Crystal; Space group; System; Functional; Remark; Result
LuH2O2Cl; P2_1/m, #11; neutral V_O defect (site 1 of 2), 24-site supercell; DD-PBE0; -; "computed maximum gap around the Fermi energy 7.232 eV; computed gap between the highest occupied and lowest unoccupied levels 7.232 eV"
Gd-Cu-In compound GdCu2In; Fm-3m, #225; (110) slab, film thickness 7.0 Å; HSE06; doubtful: it includes the strain energy of another functional's geometry; γ_surf 1.22 J/m2